Calculated properties

- interstitial nitrogen impurity just beneath the (0001) face of titanium, N coverage of 1.9 atoms/nm², most favorable site 2.15 to 4.3 Å beneath the surface: rev-vdW-DF2 (remark: magnetic, but relaxed without spin) height of N above the clean surface's top atoms -3.34 Å, distance from N to the nearest Ti 2.06 Å, Bader charge of N -1.83 e
- the transition state for diffusion of N into the stepped Mo(321) surface, the most weakly bound atom of an adsorbed layer of 10.8 N atoms/nm² (6 per cell), with the others left on the surface, between its most stable site on the surface and that up to 2.15 Å deep: rev-vdW-DF2 (remark: a whole plane shifted sideways, so it may depend on the slab's size) height of N above the clean surface's top atoms -1.92 Å, distance from N to the nearest Mo 1.95 Å, distance from N to the nearest other N of the layer 3.61 Å, Bader charge of N -1.31 e
- transition state for diffusion of N into the Si/Ti-terminated C54-TiSi2(131) surface, axes a < b < c, the most weakly bound atom of an adsorbed layer of 9.5 N atoms/nm² (7 per cell), with the others left on the surface, between its most stable site on the surface and that up to 2.15 Å deep: rev-vdW-DF2 (remark: the layer reconstructs the surface, and other reconstructions may be lower) height of N above the clean surface's top atoms -0.80 Å, distance from N to the nearest Si 1.79 Å, distance from N to the nearest Ti 2.04 Å, distance from N to the nearest other N of the layer 2.69 Å, Bader charge of N -2.16 e
- interstitially dissolved N in the subsurface region of CoSi(100) terminated by Co and Si, least strongly bound atom of the N adlayer (5.1 nm⁻², 4 per cell), lowest-energy site at a depth of up to 2.15 Å, other adatoms remaining on the surface: rev-vdW-DF2 (remark: magnetic, but relaxed without spin) height of N above the clean surface's top atoms -0.28 Å, distance from N to the nearest Si 1.79 Å, distance from N to the nearest Co 1.97 Å, distance from N to the nearest other N of the layer 2.69 Å, Bader charge of N -1.73 e